Simulation summary

HSE06 ΔSCF gives an Al atom (bonded to 3 O at 1.70 to 1.81 Å and 1 N at 1.86 Å; bonded to the added N; 2.0 Å into the amorphous Al2O3 from the interface) at an O vacancy with added N (charge 0; spin moment 1 μB; 1.4 Å into the amorphous Al2O3 from the interface) in a stack of bilayer of a-Al$_2$O$_3$ on top of a-InGaZnO$_4$ (remark: atoms' shifts narrowly missed their lab check; one small model of the interface; the mean of any spin-split line; the frozen core made Al's shifts 12% off in test molecules) an aluminum 2p binding energy minus its average over the interior of the amorphous Al$_2$O$_3$ lacking the defect of -0.51 eV. PBEsol ΔSCF on r2SCAN geometries gives the (Mg$_{Al}$–N$_{O}$) defect complex in rhombohedral AlLaO$_3$ (R-3c) (charge +2, atom: Al with 4 O at 1.72 to 1.96 Å and 1 N at 1.84 Å, 1.8 Å from the defect) (remark: such values missed their lab check, which had only other elements) an Al 2p core-level shift relative to the perfect crystal of 0.16 eV.